{"formula": "h-BN", "case": "B vacancy defect, at the measured lattice, charge -1, spin 1, about D3h symmetry, nucleus: B with 3 N at 1.44 to 1.45 Å, 3.3 Å from the atom with the most spin, mean of 6 alike", "xc": "PBEsol on HSE06 geometries", "isotropic ¹¹B hyperfine coupling a [MHz]": 0.02, "axial ¹¹B hyperfine coupling b (A∥ = a + 2b) [MHz]": 0.35, "quadrupole coupling eQVzz/h of ¹¹B [MHz]": 3.46, "net spin on the atom (in its Voronoi cell) [electrons]": 0.000}